DFT (r2SCAN) gives the neutral nitrogen interstitial in ceria (CeO2) (24-atom cell) a net magnetic moment of the simulation cell (spin only) of 1 μB and a largest local magnetic moment (spin contribution) of 0.220 μB.
BEEF-vdW gives MgW4Ir5 in P4/mmm (remark: doubtful) a density of states within about 0.4 eV of the Fermi energy of 0.578 states/eV per atom.
DFT (r2SCAN) gives hexagonal BaPtZn (11-20) in P-6m2, no. 187 (13.2 Å film) a surface energy of 0.74 J/m2.
hybrid DFT (HSE06) gives a bismuth atom occupying a mercury lattice site (3-fold site) in triclinic Cs2Hg3Sn2S8 in P-1, no. 2 (1 in 6) (remark: doubtful: it includes the strain energy of another functional's geometry) a ΔE_sub of 1.64 eV.
DFT (PBEsol) gives Sb substituting for Mg in MgCd3Zn2O6 in Pm (1 in 4) a calculated largest eigenvalue gap in the neighborhood of the Fermi level of 0.570 eV and a calculated E_LUMO − E_HOMO of 0.000 eV.
PBEsol+DMFT predicts that Ti5S4 in I4/m has a highest long-lived on-site d-electron moment in the paramagnetic (PM) phase of 0.207 μB, an instantaneous d-shell moment (maximum over sites) of 1.623 μB and a quasiparticle mass enhancement of 1.245.
DFT (PBEsol) gives monoclinic AuPO4 in C2/c, no. 15 (remark: doubtful) a lattice parameter b of 6.031 Å.
PET-OMat-S (machine-learned potential) gives a neutral vacant sulfur site (site 1 of 4) in trigonal ordered Hf0.6Zr0.4S1.6Te0.4 in P-3m1, no. 164 (45-atom cell, from the pure elements) (remark: doubtful: it includes the strain energy of another functional's geometry) a defect formation energy of 3.15 eV.
PBEsol+DMFT gives the (100) surface of Ni3Cu in Imm2 (3.7 Å film) a calculated VBM–CBM gap of 0.00 eV.
HSEsol predicts that an isolated sheet of TaMoTe4 has a density of states within about 0.4 eV of the Fermi energy of 0.285 states/eV per atom.
hybrid DFT (HSE06) gives orthorhombic Pd4Au (001) in Immm, no. 71 (6.9 Å film) a density of states within about 0.2 eV of the Fermi energy of 0.815 states/eV per atom.
HISS predicts that Ca2SiGeO6 in Fm-3m (remark: doubtful) has a harmonic mean of the directional hole effective masses of 0.884 m_e.